- RbYF₄ (space group P4/mmm, #123): GW (G₀W₀@r2SCAN) computed smallest direct gap 9.989 eV
- Zr4Se3S5 (space group Cm): rVV10 (remark: without LO-TO splitting) maximum zone-center phonon frequency (no LO-TO splitting) 304 1/cm
- CsYTlInI6 (space group R3): TASK hole effective mass (harmonic mean over directions) 1.089 m_e
- ScCuS2 (space group P-421m): r2SCAN frequency of the lowest Γ-point optical mode (negative values denote imaginary frequencies) 82.61 1/cm
- Ta₂W₂Nb (space group I4mm, #107): r2SCAN ρph(300 K) in the ab plane 9.140 uOhm cm, phonon contribution to the c-axis resistivity at 300 K 14.39 uOhm cm, λ 0.571, mean free path of electrons at 300 K 7.318 nm
- W₂Ru₃Ag₃ (space group Amm2, #38): SCAN+rVV10 V/N 15 Å^3/atom
- beta-krypton difluoride: r2SCAN+rVV10 (remark: without LO-TO splitting) maximum zone-center phonon frequency (no LO-TO splitting) 523 1/cm
- Pb₆SSeTe₄ (space group P3m1, #156): vdW-DF-cx (remark: doubtful: it includes the strain energy of another functional's geometry) E_f -0.4 eV per atom
- Ba₂CaTe₃ (space group P3̄m1, #164): PBEsol computed smallest direct gap 1.885 eV
- GaAl₃P₂Bi₂ (space group R3m, #160), +0.75% isotropic strain within the (0001) plane: HSE03 V/N 26 Å^3/atom
- CsGaAsH (space group P3m1, #156): HLE16 electron band mass 0.12 m_e
- V4Co4SiGe3 (space group P-43m): evGW0@PBEsol computed Eg 1.0 eV